DFT results

SnPt3S2Se6 in P3m1; r2SCAN+D3(BJ)-ATM; DOS within ~0.4 eV of E_F 0.117 states/eV per atom